Ni3S8 [#148]; r2SCAN+rVV10; density: 4.10 g/cm³; energy above competing phases: 46 meV/atom; cohesive energy: 3.91 eV/atom; states at Fermi level: 0.32 per eV per atom
orthorhombic ZnSiN2 [Pna21]; r2SCAN; density: 4.91 g/cm³; energy above competing phases: -206 meV/atom; cohesive energy: 4.90 eV/atom
V3Zn3N [Fd-3m]; r2SCAN; density: 7.23 g/cm³; energy above competing phases: 48 meV/atom; cohesive energy: 3.82 eV/atom; states at Fermi level: 0.65 per eV per atom
fluorite-type NiSi2; r2SCAN; density: 4.89 g/cm³; energy above competing phases: -30 meV/atom; cohesive energy: 5.01 eV/atom; states at Fermi level: 0.27 per eV per atom [experimental value: density 4.803 g/cm³ (cubic)]
Hf3Se4 [I4132]; r2SCAN+rVV10; density: 9.43 g/cm³; energy above competing phases: 181 meV/atom; cohesive energy: 5.68 eV/atom; states at Fermi level: 0.36 per eV per atom
FeMoSi [#62]; r2SCAN; density: 7.63 g/cm³; energy above competing phases: 31 meV/atom; cohesive energy: 5.29 eV/atom; states at Fermi level: 0.52 per eV per atom
AlNiCa2O5 [#46]; r2SCAN; density: 3.96 g/cm³; energy above competing phases: 17 meV/atom; cohesive energy: 5.63 eV/atom; states at Fermi level: 0.08 per eV per atom
RuCr8 [#139]; PBEsol; density: 8.30 g/cm³; energy above competing phases: 53 meV/atom; states at Fermi level: 0.91 per eV per atom
ordered ZnSe0.8S0.2 [#160]; r2SCAN; density: 5.07 g/cm³; energy above competing phases: 8 meV/atom; cohesive energy: 2.91 eV/atom
Al7Cu24Si [#44]; r2SCAN; density: 7.54 g/cm³; energy above competing phases: 1 meV/atom; cohesive energy: 4.04 eV/atom; states at Fermi level: 0.29 per eV per atom
Ti2CaBaO6 [#25]; r2SCAN; density: 4.95 g/cm³; energy above competing phases: 30 meV/atom; cohesive energy: 6.45 eV/atom
wurtzite CdS [#186]; r2SCAN; density: 4.72 g/cm³; energy above competing phases: -416 meV/atom; cohesive energy: 2.82 eV/atom [experimental value: density 4.8 g/cm³ (greenockite, specific gravity of mineral), cohesive energy 538 kJ/mol, or 2.79 eV per atom (heats of formation)]
BiPtDy [#216]; revTPSS; density: 12.79 g/cm³; states at Fermi level: 0.02 per eV per atom
AlPdTh [#189]; r2SCAN; density: 9.46 g/cm³; energy above competing phases: -61 meV/atom; cohesive energy: 5.37 eV/atom; states at Fermi level: 0.45 per eV per atom
AgHg2 [I4/mcm]; PBEsol; density: 13.29 g/cm³; energy above competing phases: 34 meV/atom; states at Fermi level: 0.34 per eV per atom
HfTl2Se3 [#11]; r2SCAN+rVV10; density: 8.22 g/cm³; energy above competing phases: -10 meV/atom; cohesive energy: 4.28 eV/atom
RhZrLa [#129]; r2SCAN+rVV10; density: 7.55 g/cm³; energy above competing phases: -11 meV/atom; cohesive energy: 5.95 eV/atom; states at Fermi level: 0.95 per eV per atom
Mo3Nb6Ti [#11]; r2SCAN; density: 8.67 g/cm³; energy above competing phases: 19 meV/atom; cohesive energy: 6.09 eV/atom; states at Fermi level: 0.92 per eV per atom
Cu4BaS4 [#164]; r2SCAN; density: 5.26 g/cm³; energy above competing phases: 174 meV/atom; cohesive energy: 3.87 eV/atom; states at Fermi level: 0.20 per eV per atom
YCuAl2 [R-3m]; r2SCAN; density: 4.79 g/cm³; energy above competing phases: 19 meV/atom; cohesive energy: 4.30 eV/atom; states at Fermi level: 0.53 per eV per atom
SrBe3O4 [P-62c]; r2SCAN; density: 3.65 g/cm³; energy above competing phases: -10 meV/atom; cohesive energy: 6.06 eV/atom
In8Cu7KS16 [#82]; r2SCANh; density: 4.48 g/cm³; energy above competing phases: 54 meV/atom
InBi3S6 [#11]; r2SCAN+rVV10; density: 6.12 g/cm³; energy above competing phases: 21 meV/atom; cohesive energy: 3.37 eV/atom
TeSe2 [P-3m1], no spin; r2SCAN+D4; density: 5.71 g/cm³
Na2Ge3P3 [#12]; r2SCAN; density: 3.29 g/cm³; energy above competing phases: -20 meV/atom; cohesive energy: 3.32 eV/atom
ilmenite NaBiO3 [R-3]; r2SCAN; density: 6.49 g/cm³; energy above competing phases: -20 meV/atom; cohesive energy: 3.65 eV/atom [experimental value: density 6.5 g/cm³ (given as relative density)]
Ti20Pt3Ba24GeO72 [#156]; r2SCAN; density: 6.31 g/cm³; energy above competing phases: 4 meV/atom; cohesive energy: 6.23 eV/atom
Hf4N3 [#166]; r2SCAN; density: 13.55 g/cm³; energy above competing phases: 7 meV/atom; cohesive energy: 7.38 eV/atom; states at Fermi level: 0.29 per eV per atom
V4Mn3NdO12 [#204]; r2SCAN; density: 5.69 g/cm³; energy above competing phases: 18 meV/atom; states at Fermi level: 0.39 per eV per atom
In5NaTe8 [#111]; r2SCAN+rVV10; density: 5.21 g/cm³; cohesive energy: 2.95 eV/atom
Cd(C4H4N2)(SCN)2 [#11]; r2SCAN+D4; density: 2.19 g/cm³; energy above competing phases: 253 meV/atom
TlLu3C2 [#194]; r2SCAN; density: 10.87 g/cm³; energy above competing phases: 59 meV/atom; cohesive energy: 5.55 eV/atom; states at Fermi level: 0.46 per eV per atom